DFT results

r2SCAN run on scandium trialuminide [Pm-3m], I at a vacancy trap on the Al sublattice, I coordinated by 4 Sc and 8 Al finished: minimum I-Sc distance = 2.91 Å, minimum I-Al distance = 3.06 Å, I–vacancy distance (vacancy on the nearest ideal Al site) = 0.00 Å
r2SCAN run on Cl at an interstitial site in amorphous InGaZnO4 formed by cooling at 3 K/ps, charge -1, as a chloride ion, with Cl bonded to Ga at 2.56 Å, Zn at 2.78 Å, Zn at 2.79 Å (remark: a learned potential made the glass) finished: highest harmonic frequency from a partial Hessian of the defect atoms only = 241 1/cm, atoms-in-molecules (AIM) charge on that chlorine atom = -0.71 e
TASK on r²SCAN geometries run on InP (F-43m) at a substitutional Si doping level of 3.1×10²⁰ cm⁻³ (In-site dopant fraction x = 1.56%), periodic doping, neutral charge state, lattice vectors held at pristine r2SCAN+rVV10 values, SOC off (remark: not checked against measurements; the band is ill-defined at some k-points) finished: zone-folding-corrected Fermi velocity ratio vF(doped)/vF(undoped band) = 0.91, unfolded spectral weight at the Fermi level = 87 %, Si character of the band at the Fermi surface = 3.0 %, wavefunction weight of the undoped band on the replaced atom at kF = 0.8 %
r2SCAN run on hexagonal lanthana [P-3m1], Cl_i (remark: the spin is unsure; a lower state may be missing; the guest may have taken a host atom's site) finished: number of singly occupied orbitals in the +2 charge state = 1, number of singly occupied orbitals in the 0 charge state = 1
r²SCAN-D4/SMD//B3LYP-D4 with no outer waters run on aqueous conversion of [Zn(CN)(H2O)5]⁺ (octahedral, singlet, ligand bound by 1 C) to [Zn(CN)(H2O)4]⁺ (trigonal bipyramidal, singlet, ligand bound by 1 C), balanced by liquid water; ligand, in any protonation state: cyanide (remark: not checked against measurements) finished: ΔG° at 25 °C = -1.5 kJ/mol
optB88-vdW//rev-vdW-DF2 run on an adlayer of EtCp on Ru(10-11), 1.59 nm² cell (remark: not checked against measurements; a forced packing, past saturation) finished: average formation energy per adsorbate at a coverage of 4.4 nm⁻², relative to gas-phase CH4 and H2 = 6.53 eV
HSE06 run on wurtzite beryllium oxide, P_O (remark: not checked against measurements) finished: ZPL energy for electron capture by the 0 charge state = 5.23 eV, reorganization energy for electron capture by the q = 0 defect = 1.16 eV, mean energy of the phonons coupled to electron capture by a center of charge 0 = 111 meV, lower limit on the Huang–Rhys factor for electron capture by a center of charge 0 = 10.5, classical barrier for electron capture by multiphonon emission at a center of charge 0 = 3.57 eV, photoluminescence peak energy for radiative recombination of a conduction-band electron with the defect in charge state 0 = 4.07 eV
r²SCAN+rVV10 run on polar o-ZrO2 with 6.25% of the cations replaced by Lu and 1.56% of the O sites left vacant as compensation, (001) epitaxial film, -2% biaxial strain, alloy modeled by one Zr30Lu2O63 SQS finished: Z*(Lu), mean = 3.88 e, Z*(Zr), mean = 5.35 e, Z*(O), mean = -2.67 e
r²SCAN+rVV10 run on β-Si3N4(10-10) slab terminated by 4.5 NH2 and 4.5 NH per square nanometer of surface, C atom (in C3H9Si; bonded to 3 H and Si; one of 3 alike) of the adsorbed product of the step N-H* + SiMe3(NMe2) → N-SiMe3* + HNMe2, 0.76 nm⁻² coverage (remark: the product may have lower forms) finished: internuclear distance of the carbon-hydrogen bond = 1.09 Å, internuclear distance of the carbon-silicon bond = 1.87 Å, vertical offset Δz from the highest non-H atom of the pre-adsorption surface = 0.9 Å
HSE06 on r²SCAN geometries run on amorphous In-Ga-Zn-O (In:Ga:Zn = 2:2:1), O atom (bonded to 2 In and 1 Ga; 2.72 Å from the defect) at interstitial H (charge -1; as H on metal; nearest metals In at 1.9 Å, In at 2.0 Å, Ga at 2.8 Å, Ga at 3.0 Å and In at 3.3 Å) (remark: such values missed their lab check; a learned potential made the glass; usually not the lowest form at this charge) finished: electric quadrupole coupling constant C_Q of the O-17 nucleus = 6.31 MHz
B2GP-PLYP-D3(BJ)//ωB97X-D3(BJ) run on gas-phase dissociation SiMe(NC4H8) → Si(NC4H8) + CH3, ligand: pyrrolidino (remark: not checked against measurements) finished: bond dissociation energy D_0 = 3.00 eV
transition-state theory on optB88-vdW//r²SCAN+rVV10 run on bare W(110) slab, reaction MoF6 → MoF5* + F* at a full inhibitor layer of pyridine (bound by pyridine → C5H4N* + ½ H2; 4.7 per nm²), in-plane cell area 1.48 nm², pressure of the gas 10 Pa (remark: not checked against measurements; each molecule is taken to wait as the bound ion; from a constrained structure, not a true saddle; other bonds change too; the adsorbed precursor is ionized, so this holds only at about one per cell; the inhibitors move aside, over an unknown barrier; the product can fall back, so it assumes a further step that takes 1 s; the top may be a constrained point on the way into the layer; with estimated vibrations) finished: log10 of the site-normalised net rate (s⁻¹) at 250 °C, parallel reactions not considered = -12.0, log10 of the site-normalised net rate (s⁻¹) at 400 °C, parallel reactions not considered = -9.6, log10 of the site-normalised net rate (s⁻¹) at 550 °C, parallel reactions not considered = -8.2
ωB97M-V//r²SCAN+rVV10 run on α-quartz SiO2(0001) with 9.7 OH per nm², all in geminal Si(OH)2 pairs, etch step (*O)2Si(OH)2 + HF(g) + H2O(g) → (*O)SiF(OH)2 + *OH + H2O(g) (HF breaking the Si-O back bond, with H2O as the proton's relay), in-plane supercell area: 1.44 nm2 (remark: not checked against measurements) finished: coadsorption energy of the two molecules before reaction (negative = bound) = -0.92 eV, reaction energy ΔE = E(separated products) − E(separated reactants) = 0.51 eV, reaction energy ΔE = E(separated products) − E(separated reactants), best site found = -0.23 eV, E(adsorbed products) − E(separated reactants) = -0.06 eV
HSE06 (partly with r²SCAN force constants) + T-matrix and Boltzmann transport run on gallium nitride, Fe_Ga, zero charge, 5 unpaired e⁻, directional avg. (remark: the same calculation in r2SCAN missed its lab check; leaves out scattering by the defect's spin or reorientation) finished: phonon thermal conductivity at 300 K and a defect density of 1 × 10¹⁷ cm⁻³ = 239 W m-1 K-1, κ_lat(300 K) at a defect concentration of 1×10¹⁸ cm⁻³ = 238 W m-1 K-1, lattice thermal conductivity κl (300 K, 1e19 defects/cm³) = 236 W m-1 K-1, lattice heat conductivity for 1 × 10²⁰ defects per cubic centimetre at 300 K = 219 W m-1 K-1, phonon thermal conductivity at 300 K and a defect density of 1 × 10²¹ cm⁻³ = 143 W m-1 K-1
optB88-vdW//rev-vdW-DF2 run on adsorbed Ti(CH3C(CH2)CH3)(CH3)Cl2 on the aluminum-terminated (110) surface of Al3Ti (remark: the same calculation in rev-vdW-DF2 missed its lab check) finished: ΔE_form (ref. Ti(s), CH4(g), HCl(g), H2(g)) = -1.00 eV
LDA run on wurtzite-type AlN with zinc substituted on 8.33% and hafnium on 8.33% of the cation sites, stress-free, Al40Zn4Hf4N48 SQS supercell, one configuration finished: c-axis longitudinal speed of sound under open-circuit conditions = 8.85 km s⁻¹
r2SCAN run on PtAl intermetallic [P213], unsupported (110) film with a thickness of 0.69 nm, made, N = 12 atomic layers, both surfaces ending in Al, truncated 0.65 Å above the next Al/Pt plane, T = 300 K, J ∥ [001], atomic-sphere-projected weights finished: fraction of the ballistic conductance carried by layer 7 from the top (Al) = 1.8 %, relative contribution of atomic layer 8 from the top (aluminum and platinum) to the ballistic conductance = 10.6 %, fraction of the ballistic conductance carried by layer 9 from the top (Pt) = 9.4 %, fraction of the ballistic conductance carried by layer 10 from the top (Pt) = 10.6 %, relative contribution of atomic layer 11 from the top (aluminum and platinum) to the ballistic conductance = 13.0 %, fraction of the ballistic conductance carried by layer 12 from the top (Al) = 2.7 %
HSE06 run on an interstitial O2 molecule in amorphous In-Ga-Zn oxide (In:Ga:Zn = 4:2:3), at a site beside a void where it rests at charge 0 as a triplet O2 molecule, with O bonded to Zn at 2.35 Å, and O bonded to Zn at 2.41 Å (remark: a learned potential made the glass; not checked against measurements, and a related check on crystals missed; one site in one model) finished: trap depth Ec − Et (0/2−) = 0.11 eV, trap depth Ec − Et (0/1−) = 0.46 eV, trap depth Ec − Et (1−/2−) = -0.24 eV
r²SCAN+rVV10 run on clean RuAl(110) with adsorbed HCOOH, coverage 1.00 × 10¹⁴ cm⁻², molecular state (remark: at best metastable, as a reacted form is lower in r2SCAN+rVV10) finished: surface deformation energy = 0.20 eV, adsorbate contribution to the deformation energy = 2.38 eV, adsorbate-slab interaction energy, excluding deformation energies = -3.63 eV, adsorption energy contribution from nonlocal vdW correlation = -0.29 eV, ΔZPE_ads = 0.02 eV, maximum adsorbate vibrational wavenumber (harmonic approximation) = 3686 1/cm
r2SCAN run on amorphous In-Ga-Zn-O (In:Ga:Zn = 1:3:2), In atom (neighbours O at 2.06, 2.08, 2.12, 2.14 and 2.32 Å; nearest metal In at 3.24 Å; 4.77 Å from the defect) at an O vacancy (charge +1; the missing O was bonded to 2 Ga and 1 Zn; nearest metals Ga at 1.7 Å, Ga at 1.7 Å, Zn at 2.6 Å, Ga at 3.3 Å and Zn at 3.5 Å) (remark: a learned potential made the glass; this form is never the stable one in HSE06) finished: atomic s spin population ρs in the PAW sphere = 0.002 electrons, p-orbital spin population in the atom's PAW sphere = 0.002 electrons, d-orbital spin population in the atom's PAW sphere = 0.001 electrons
r2SCAN run on baddeleyite (zirconium dioxide), Cr_Zr, total magnetization (μB): 2 for q = 0, 3 for q = -1 (remark: the host also self-traps holes; such energies were too low in their lab check) finished: vertical emission energy for recombination of a valence band hole with the defect in charge state -1 = 0.29 eV, vertical optical ionization energy, hole to the valence band, initial charge state 0 = 2.32 eV
scalar-relativistic r²SCAN run on pair of neutral Ne and S atoms in vacuum, zero of energy at infinitely separated atoms, lowest electronic state obtained (remark: not checked against measurements) finished: interaction energy at a separation of 0.1 Å = 11831.0 eV, interaction energy at a separation of 0.125 Å = 8307.5 eV, interaction energy at a separation of 0.15 Å = 6133.4 eV, interaction energy at a separation of 0.2 Å = 3631.8 eV, interaction energy at a separation of 0.25 Å = 2289.4 eV, interaction energy at a separation of 0.3 Å = 1517.7 eV
r²SCAN+rVV10 run on polar o-HfO2 with 3.12% of the cations replaced by Ba and 1.56% of the O sites left vacant as compensation, (001) thin film, in-plane biaxial strain +2%, one Hf31BaO63 quasirandom supercell, homogeneous ferroelectric switching along the polar/spacer layer-exchange path (remark: not checked against measurements) finished: ferroelectric switching barrier = 25.0 meV per formula unit, ΔE(reversed − initial), same dopant site occupancy = 19.3 meV per formula unit, spontaneous polarization Ps (half the switched charge along c) = 41.7 μC/cm2
CCSD(T)//ωB97M-V run on gas-phase reaction As(OEt)3 + H2O → As(OH)(OEt)2 + EtOH (remark: not checked against measurements; the barrier from the reactants' complex may be much higher) finished: ΔH^‡ at 298 K for one step, referenced to isolated reactants = 103.3 kJ/mol
TASK run on interstitial H near the interface of SiO2 on Si(001) under 1.5% biaxial tension, 0.4 Å into the amorphous SiO2 from interface 1, bonded to 1 Si at charge +1, bonded to 1 H at charge -1 (remark: one site in one model; includes a wider rearrangement of the stack; the defect moves or rebonds away from this site; not converged with the cell's size; its depth differs with its charge; the same calculation in HSE06 missed its lab check) finished: defect level (+1/-1) above EV of silicon = 0.45 eV
transition-state theory on rev-vdW-DF2//r²SCAN+rVV10 run on bare TiN(100), reaction Ru(EtCp)2 → C14H17Ru* + H* (by C-H scission, on the surface's metal atoms; Ru(EtCp)2 = bis(ethylcyclopentadienyl)ruthenium) at a full inhibitor layer of 1,2,4-triazole (bound by triazole → C2H2N3* + ½ H2; 5.6 per nm²), 1.78 nm² cell, gas at 10 Pa (remark: not checked against measurements; from a constrained structure, not a true saddle; the final products' energy is unknown; with estimated vibrations) finished: log10 of the site-normalised net rate (s⁻¹) at 150 °C, parallel reactions not considered = -33.8, log10 of the site-normalised net rate (s⁻¹) at 250 °C, parallel reactions not considered = -27.5, log10 of the site-normalised net rate (s⁻¹) at 350 °C, parallel reactions not considered = -23.2
LDA run on wurtzite-type AlN with magnesium substituted on 25% and tantalum on 12.5% of the cation sites, (0001) epitaxial film, +3% biaxial strain, alloy modeled by one Al30Mg12Ta6N48 SQS (remark: the same calculation in r2SCAN+rVV10 missed its lab check; functionals disagree widely) finished: square of the thickness-mode electromechanical coupling factor kt = 58.1 %
r²SCAN+rVV10//rev-vdW-DF2 run on I adatom overlayer on Ni/Si-terminated NiSi(111), periodic surface cell of 1.16 square nanometres (remark: not checked against measurements) finished: ΔEf per adsorbate at 0.9 nm^-2 vs. I2(g), mean = -1.87 eV, ΔEf per adsorbate at 1.7 nm^-2 vs. I2(g), mean = -1.88 eV, ΔEf per adsorbate at 2.6 nm^-2 vs. I2(g), mean = -1.88 eV, ΔEf per adsorbate at 3.5 nm^-2 vs. I2(g), mean = -1.73 eV, ΔEf per adsorbate at 4.3 nm^-2 vs. I2(g), mean = -1.65 eV, ΔEf per adsorbate at 5.2 nm^-2 vs. I2(g), mean = -1.58 eV
a collision-limit estimate on ωB97M-V//PBE0-D3(BJ) with Lindemann falloff run on gas-phase reaction Al(MeCp)I2 → Al(MeCp)I + I (remark: not checked against measurements) finished: log10(k_max / s⁻¹) at 300 °C in 100 Pa N2, with k_max an upper bound on the rate constant = -11.3
rev-vdW-DF2 run on reaction Mo((CH3)3CN)2(N(CH3)2)2(g) + 2 SiH4(g) → MoSi2(s) + (CH3)3CNH2(g) + CH3C(CH2)CH3(g) + 2 CH3NCH2(g) + 3 H2(g) + NH3(g) (remark: this method missed its lab check, putting depositions too far uphill) finished: reaction energy (electronic) = -0.22 eV, reaction Gibbs energy at 200 °C with all gaseous species at partial pressures of 1 bar = -3.63 eV, reaction Gibbs energy at 300 °C with all gaseous species at partial pressures of 1 bar = -4.31 eV, reaction Gibbs energy at 400 °C with all gaseous species at partial pressures of 1 bar = -4.99 eV
RPBE run on O at the Mo(110)/TiN(111) coincidence interface with Ti-terminated TiN, area per solute 0.98 nm², supercell with 14:13 surface cells, rotation angle 0.8°, in-plane strains in TiN of 0.2% and -2.7% (remark: the same calculation in r2SCAN missed its lab check; an idealized interface, with no sites tried inside the TiN) finished: change in Griffith work of interfacial separation per solute atom (Rice-Wang, negative if embrittling), solute on the TiN fracture surface = -2.30 eV
ωB97M-V//ωB97X-D3(BJ) run on loss of Br⁻ from SiHClBr on gas-phase electron attachment to leave neutral SiHCl (remark: not checked against measurements) finished: thermodynamic energy threshold E_thr at 0 K = -0.76 eV